Calculated properties

crystal	symmetry	functional	formation energy referenced to the P4/nmm phases of Y2NBi and Lu2NBi [meV per atom]
YLuNBi	P4/nmm, No. 129	MACE-MPA-0 (machine-learned potential)	35.20